DFT results

formula, symmetry, system, functional, calculated energy gap [eV], measured
TiW5, Cmmm, -, PBE+rVV10L, 0.0, -
zirconium(IV) silicate, Cmmm, -, DFT-PBE, 1.3, ZrSiO4 (phase not stated): band gap 6.5 eV
TaMo, Cmmm, +0.8% biaxial strain in the (001) plane, optB88-vdW, 0.0, -
Au2KO4Rb, Amm2, (001) plane strained biaxially by -3%, DFT-r2SCAN, 1.8, -
PdAgNiIn, P3m1, -, DFT-PBE, 0.0, -
PPbSbZn2, P4mm, P = 1 GPa, DFT-PBE, 0.0, -
Al2CoCu, P4/mmm, -, DFT (LDA), 0.0, -
rhombohedral BaTiO3, R3m, -, DFT-HSE06, 4.0, "BaTiO3 (perovskite, P4mm): band gap 3.3 eV (approximate)"
platinum disulphide, P-3m1, (0001) plane strained biaxially by -1.6%, GFN1-xTB (tight binding), 0.0, unstrained PtS2 (P-3m1): band gap 0.95 eV (layer-type structure)
CdZnO2, P-4m2, -, TPSS, 0.0, -
GaN2Sc, R-3m, -, DFT-PBEsol, 1.4, -
Ge2S7SeSn2, P3m1, P = 8 GPa, PBE+D3(BJ), 0.0, -